Computed values

Task: estimate the HSE06 result for a neutral As-site vacancy (V_{As}) (next to 4 Al) in Al3InP2As2 (P3m1) (32-atom host supercell, chemical potentials taken from the elemental phases) (remark: doubtful: it includes the strain energy of another functional's geometry).
Answer: formation energy 4.4 eV

Q: What does r2SCAN give for a neutral Ti vacancy (site 2 of 2) in HfTi2O6 (Cm) (36-atom cell)?
A: The net spin moment of the cell is 2 μB and the largest spin moment on one atom is 0.726 μB.

Task: estimate the HSE06 result for Zn2Cd2Mg3O7 (Cm).
Answer: calculated widest gap near the Fermi level 2.328 eV and calculated gap between filled and empty levels 2.328 eV

Task: estimate the HISS result for a (110)-oriented Bi2Sn2Au3 surface (C2/m) (8.1 Å thick film).
Answer: calculated band gap 0.0 eV

Task: estimate the optB86b-vdW result for the (110) surface of CrNi5 (P4/mmm) (6.9 Å film) (remark: doubtful).
Answer: density of states within about 0.2 eV of the Fermi level 1.653 states/eV per atom, spin polarisation near the Fermi level -51.43 % and largest spin moment on one atom 1.749 μB

Task: estimate the HSE06 result for substitutional Ni on the Au site (Ni_{Au}) in AuCo2Sc5 (Fmmm) (site fraction 1/4).
Answer: density of states within about 0.4 eV of the Fermi level 0.652 states/eV per atom

Q: What does MACE-MPA-0 (machine-learned potential) give for neutral H in an interstitial position (H_{i}) in Rh3Ge2 (P-3m1) (supercell of 30 atoms, under germanium-rich conditions)?
A: The formation energy is 0.3 eV.

Task: estimate the PET-OMat-S (machine-learned potential) result for Ag7Co (Fmmm).
Answer: volume 17 Å³ per atom

Q: What does HISS give for the (11-20) surface of BaLa2Pt (R-3m) (10.6 Å film)?
A: The work function is 2.7 eV.

Task: estimate the HSE06 result for substitutional Rh on the Ni site (Rh_{Ni}) in NiCo3BaO8 (R-3m) (site fraction 1/4) (remark: doubtful).
Answer: calculated widest gap near the Fermi level 0.604 eV and calculated gap between filled and empty levels 0.604 eV

Q: What does r2SCAN give for La3Y2Bi4Sb (Imm2)?
A: The mean distance from Y to its 6 nearest neighbours is 3.224 Å.

Task: estimate the PBEsol result for a (001)-oriented TaZr4N4 surface (I4/m) (9.2 Å thick film).
Answer: work function 3.0 eV

Task: estimate the PBEsol result for GaTi3C (C2/m).
Answer: volume 14 Å³ per atom

Q: What does r2SCAN give for a (010)-oriented FeSeO surface (P21/c) (5.2 Å thick film) (remark: doubtful)?
A: The electron affinity is 5.3 eV.

Task: estimate the AM05+U result for Ag2AuVSe4 (P-42m).
Answer: volume 28 Å³ per atom

Q: What does PBEsol+DMFT give for substitutional Co on the Cu site (Co_{Cu}) in InCuSiTe4 (I-4) (site fraction 1/5)?
A: The largest lasting moment of a d shell in the paramagnet is 1.910 μB and the largest instantaneous moment of a d shell is 1.988 μB.